1. Ba2MnWO6 (space group C2/m), on the lattice of Sr2MnWO6: DFT-r2SCAN compression modulus 190 GPa
2. BaGaP2O8 (space group C2/m, no. 12): DFT-r2SCAN N(E) within ~0.4 eV of EF 0.685 states/eV per atom
3. DySH (space group P-6m2, no. 187): MACE-MPA-0 (machine-learned potential) Hill-averaged shear modulus GH 71.61 GPa, Hill Young's modulus EH 175.1 GPa, stiffness matrix element C11 218.9 GPa, stiffness matrix element C12 75.83 GPa, stiffness matrix element C13 36.41 GPa, stiffness matrix element C33 213.9 GPa
4. BaVAsO6 (space group P-31m, no. 162): PET-MAD-S 1.6+D3(BJ) (machine-learned potential) compression modulus 112 GPa